First-principles data

We ran DFT-HSE06 on Zn3BeTeS3 (space group Cm, no. 8) (remark: doubtful: it includes the strain energy of another functional's geometry) and found that its ΔE_mix vs. I-42m BeZn3Te4 and I-42m BeZn3S4 is 45.65 meV per atom.